Compound  Space group  Functional  E_f [eV/atom]  expt.
Au2CuAl  Cm  DFT-r2SCAN  -0.24  -
Cs2GaTiCl6  Immm  r²SCAN+U+rVV10  -1.89  -
Ta2V4C3As3  C2/c  DFT-r2SCAN  -0.63  -
Ca3Zn9Ge2  Immm  DFT-r2SCAN  -0.26  -
MgPd6Ga  Cmmm  DFT-r2SCAN  -0.46  -
Fe(N2H4)(PO4)  Pccn  DFT-r2SCAN  -1.17  -
Ba3PuO6  P2_1/c  r²SCAN+U  -3.02  Ba3PuO6 (phase not stated): formation enthalpy = -2997 kJ/mol, or -3.1062 eV/atom (single crystal, 298.15 K)
Na2TiSnF8  Cmmm  DFT-r2SCAN  -3.11  -
SrCu2Se2  P-3m1  DFT-r2SCAN  -0.98  -
La2Pd2Au3  C2/m  DFT-r2SCAN  -0.83  -
NbMnB3  Cmcm  DFT-r2SCAN  -0.65  -
Y2CuAl7  P4mm  DFT-r2SCAN  -0.38  -
BaLaAuS3  Pnma  r²SCAN+rVV10  -1.88  -
Mg2Hf3Zn2  Cmmm  DFT-r2SCAN  -0.05  -
LiBi2PaO6  P2_1/c  DFT-r2SCAN  -2.26  -
MoNi9Si2  P4/mmm  DFT-r2SCAN  -0.26  -
Mg5Hf  P4/mmm  DFT-r2SCAN  0.05  -
monoclinic tricalcium silicate  Cm  DFT-r2SCAN  -3.25  Ca3SiO5 (phase not stated): formation enthalpy = -2929.2 kJ/mol (single crystal, 298 K)
ScPd2In3  Pmc21  DFT-r2SCAN  -0.60  -
Ba2Pt3NbO12  C2  DFT-r2SCAN  -1.59  -
RbCoH4  C2/m  DFT-r2SCAN  -0.08  -
MgV3O8  P2_1/c  r²SCAN+U  -2.52  -
ScMgZr2  Pmm2  DFT-r2SCAN  0.04  -
InCrO3  R-3  r²SCAN+U  -2.12  -
Y6AlSe4  Cmcm  r²SCAN+rVV10  -1.59  -
Zn2GeAs3  Cc  DFT-r2SCAN  -0.17  -
Mo4GaGeC2  P-6m2  DFT-r2SCAN  -0.09  -
Y2Fe2Co15  R-3m  DFT-r2SCAN  -0.09  -
Ba3Sb4Se9  P2_1/c  r²SCAN+rVV10  -1.12  -
Ba2IrO4  P2_1/c  DFT-r2SCAN  -2.07  -
BaInBi  P3m1  r²SCAN+rVV10  -0.77  -
CrNi4Zn3  P4/mmm  DFT-r2SCAN  -0.18  -